Simulation summary

CsOsIrP2 (I-4m2) was studied in DFT (r2SCAN), where its atomic volume equals 22.8 Å^3/atom. MgRh2Sn2 (No. 127) was studied in DFT (r2SCAN), where its ω_p equals 3.49 eV, its rms band velocity at the Fermi level equals 5.92 ×10⁵ m/s, its bulk resistivity × electron mean free path equals 25.6 ×10⁻¹⁶ Ω m², its minimum plasma frequency equals 3.18 eV, its maximum plasma frequency equals 4.03 eV and its ρλ product along the best axis equals 19.0 ×10⁻¹⁶ Ω m². The 121Sb Mössbauer spectrum of CoNiS2Sb2 (No. 4) was studied in DFT (r2SCAN), where its average Mössbauer isomer shift (IS) referenced to InSb equals -1.77 mm/s. Y2CuGe6 (Amm2) was studied in DFT (r2SCAN), where its formation enthalpy equals -0.44 eV atom⁻¹. The 193Ir Mössbauer spectrum of Ir2LaSi (No. 63) was studied in DFT (r2SCAN), where its site-averaged isomer shift δ_IS (rel. to Ir metal) equals 0.99 mm/s. Within r²SCAN+U, DyH3NiO7S (No. 62) (remark: 4f levels left out) is found to have an energy above the convex hull of 0.0 meV per atom, a ρ_calc of 4.73 g/cm^3 and a M_tot (excl. 4f) of 0.00 μB per formula unit. Within DFT (r2SCAN), Ag4ZnPd3O8 (C2/m) is found to have a closest Pd–O contact distance of 2.03 Å, a closest Ag–O contact distance of 2.05 Å and a closest Zn–O contact distance of 2.11 Å. Within DFT (r2SCAN), ZrTi2PtN (P4/mmm) is found to have a Zr 4d partial density of states at the Fermi level per eV per Zr atom of 0.48, a Ti 3d partial density of states at the Fermi level per eV per Ti atom of 1.02, a Pt 5d partial density of states at the Fermi level per eV per Pt atom of 0.24 and a N 2p partial density of states at the Fermi level per eV per N atom of 0.033. Within r²SCAN shifted to the HSE06 gap with spin–orbit coupling, H2IK3 (No. 164) is found to have an E_onset (direct absorption, α = 1/μm) of 4.54 eV, a calculated onset energy in excess of the band gap E_g of 0.34 eV, an E_onset (direct absorption, α = 10/μm) of 4.73 eV, a direct contribution to the absorption coefficient at 589 nm of 0.00 per μm and an ideal solar cell efficiency for a 0.5 μm thick absorber with direct absorption only of 0.0 %. Within r²SCAN+U, Ba3CrO9Sb2 (No. 164) is found to have a per-atom electron population of the occupied Sb(5p) states of 1.1, an E_F-referenced center of mass of the occupied Sb 5p partial DOS of -6.95 eV, a per-atom electron population of the occupied O(2p) states of 5.1 and an E_F-referenced center of mass of the occupied O 2p partial DOS of -4.45 eV. Br6In2LiNp (No. 14) was studied in r²SCAN+U, where its average Bader charge of Li equals 0.92 e, its average Bader charge of In equals 0.76 e, its average Bader charge of Np equals 1.99 e and its average Bader charge of Br equals -0.74 e. AsCs2K (No. 194) was studied in r²SCAN+rVV10, where its closest K–As contact distance equals 3.39 Å and its smallest cesium–cesium separation d_min equals 3.79 Å. PdPt2Rh8 (No. 12) was studied in DFT (r2SCAN), where its density of states at the Fermi energy equals 1.46 per eV per atom. Ca2YMgTe4 (P2/m) was studied in r²SCAN+rVV10, where its unscreened plasma energy of the conduction electrons equals 2.90 eV, its minimum unscreened plasma energy over polarizations equals 2.42 eV, its lowest plasmon excitation energy equals 1.31 eV, its extent of the optically clear region above the plasmon energy equals 1.60 eV, its solar energy absorption of an opaque layer equals 73 % and its visible light transmission (VLT) through a 10 nm film equals 85 %. Within DFT (r2SCAN), Ba3Ag9Zn2 (Immm) is found to have an ω_p of 3.59 eV, an rms band velocity at the Fermi level of 5.98 ×10⁵ m/s, a bulk resistivity × electron mean free path of 24.3 ×10⁻¹⁶ Ω m², a minimum plasma frequency of 2.66 eV, a maximum plasma frequency of 4.30 eV and a ρλ product along the best axis of 17.6 ×10⁻¹⁶ Ω m². InYZn (No. 187) was studied in DFT (r2SCAN), where its density of states at the Fermi energy equals 0.54 per eV per atom.